Calculated properties

When BaSe (cubic, Fm-3m) is measured, the ionisation energy is 4.7 eV (298 K, photoelectric threshold). We ran r2SCAN+rVV10 on the (100) surface of rock-salt BaSe in Fm-3m and found that its valence band maximum below the vacuum level is 4.47 eV. We ran r2SCAN on Sn₂OIF in Ama2 and found that its ΔH_f is -1.39 eV per atom. We ran the Bethe-Salpeter equation (on r2SCAN's bands) on B₄O₃N₂ in P1 and found that its E_b^BSE (lowest singlet exciton) is 1.101 eV, its energy separation from S_1 to the first bright excitonic state is 0.000 meV, its energy of the first non-dark singlet exciton relative to the lowest singlet is 0.000 meV, its total oscillator strength of the lowest bright exciton is 6.63 per nm³, its lowest bright exciton oscillator strength for optimally polarised light is 19.9 per nm³ and its ΔE_ST is 215.8 meV. When LaB2C2 in P4/mbm (spin-orbit: if heavy) is calculated with linear response in r2SCAN, the λ_ep is 0.34. When SrGaO₃ in Pm3̄m is calculated with G₀W₀@r2SCAN, the band narrowing at E_F from r2SCAN to G0W0 is 11 %, the width of the occupied bands in r²SCAN-based single-shot GW is 8.85 eV and the Z(E_F) from r2SCAN-based G0W0 is 0.49. We ran r2SCAN+rVV10 on the Sr₆Ge₅N₂ (010) surface in Pmmn and found that its specific surface energy is 0.97 J m-2. When Ca₂FePdH₆ in Fm3̄m is calculated with HSE06, the calculated energy band gap is 1.51 eV. When Zn2BiSb3 in P41 is calculated with r2SCAN+rVV10, the ΔH_f is 0.01 eV per atom. When silicon ditelluride in I4̄2d (temperature: 900, bands: hse06, carriers: electrons, doping: 19) is calculated with phonons at Γ and the response to a field (r2SCAN), the total (electronic + ionic) dielectric constant passed to AMSET is 9.4 and the effective polar phonon frequency in energy units is 23 meV. We ran r2SCAN on ZnGaAlGeAs₄ in I4̄ and found that its volume is 22.7 A^3/atom. When Ta2AsTe in P-6m2 is calculated with r2SCAN+rVV10, the net magnetization is 0.00 μ_B/atom. When RaSnF₆ in R3̄ is calculated with r2SCAN, the B_0 is 39 GPa.